{"formula": "CoB2", "sg": "Pnma", "xc": "DFT (r2SCAN)", "maximum local magnetic moment [μB]": 0.83, "magnetisation μ_0M [T]": 0.47, "absolute spin polarisation at the Fermi level [%]": 12, "FM stabilisation energy against the most favourable competing order [meV per magnetic atom]": 12}
{"formula": "Zr4Se9S3", "sg": "Pm", "xc": "r2SCAN+rVV10", "calculated density [g/cm³]": 5.27, "decomposition energy (negative if stable) [meV atom⁻¹]": 5, "E_coh per atom [eV atom⁻¹]": 4.90}